Formula	Space group	Theory	Result
LiAlS2	I-42d	HSE06 hybrid DFT	computed min. direct gap 4.55 eV
Mn2Ti	Fd-3m	GGA-PBE	magnetization M 0.39 μB per atom